Calculated properties

Calculations on rhombohedral MgPtO3 (R3c) with r2SCAN yield a me* of 1.70 m_0. With r2SCAN, we obtain for Cu2As2O7 (C2/c) a me* of 4.00 m_0. With r2SCAN, we obtain for rhombohedral LiBiSeS (R3m) a me* of 0.27 m_0. Calculations on NaTlAg2Cl6 (R3) with r²SCAN+rVV10 yield a me* of 0.64 m_0. Calculations on orthorhombic YZr5Si5O20(PO4) (C222) with r2SCAN yield a me* of 8.20 m_0. With r²SCAN+rVV10, we obtain for rhombohedral KNa2RuCl6 (R3) a me* of 47.00 m_0. Calculations on monoclinic Cd3(TeO3)2Br2 (C2/m) with r²SCAN+rVV10 yield a me* of 0.59 m_0. With r2SCAN, we obtain for monoclinic BaSnNb2O8 (C2/m) a me* of 2.80 m_0. Calculations on rhombohedral Rb3Tl3SrBr8 (R-3m) with r²SCAN+rVV10 yield a me* of 0.57 m_0. Calculations on aeschynite-type YCrWO6 with r²SCAN+U yield a me* of 1.60 m_0. Calculations on tetragonal AgZnPS4 (I-4) with r2SCAN yield a me* of 2.10 m_0. Calculations on monoclinic Rb3PrPm2Te6 (C2/m) with r²SCAN+rVV10 yield a me* of 0.49 m_0. Calculations on triclinic AuCl2 (P-1) with r²SCAN+rVV10 yield a me* of 1.20 m_0. Calculations on tetragonal NaNdMo2O8 (I-4) with r2SCAN yield a me* of 2.30 m_0. With r²SCAN+rVV10, we obtain for monoclinic Rb2CeSnSe4 (P2/m) a me* of 17.00 m_0. Calculations on rhombohedral CaGa2Sb2O7 (R32) with r2SCAN yield a me* of 0.93 m_0.